DFT results

clean (0001) facet of Ru, reaction MoO2Cl2 → MoOCl2* + O* at a full inhibitor layer of butylphosphonic acid (bound by BuPO3H2 → PC4H10O3* + ½ H2; 5.7 per nm²), 1.57 nm² surface unit cell
functional: optB88-vdW//r2SCAN+rVV10
remark: not checked against measurements; a higher saddle may lie on the way; an inhibitor lifts off the surface, over an unknown barrier; includes a rearrangement of the surface; other bonds change too; the inhibitors move aside, over an unknown barrier; the reference layer relaxed to a lower form; the top may be a constrained point on the way into the layer
transition-state energy referenced to the reactants at infinite separation: 0.97 eV
shift of the transition-state energy by the inhibitor, inhibited less uninhibited surface, each at its best site: 3.44 eV

clean (110) facet of W, reaction MoCl5 → MoCl4* + Cl* at a full inhibitor layer of imidazole (bound by imidazole → C3H3N2* + ½ H2; 6.1 per nm²), 1.48 nm² surface unit cell
functional: rev-vdW-DF2//r2SCAN+rVV10
remark: not checked against measurements; the inhibitors move aside, over an unknown barrier
transition-state energy referenced to the reactants at infinite separation: -1.19 eV
shift of the transition-state energy by the inhibitor, inhibited less uninhibited surface, each at its best site: 4.95 eV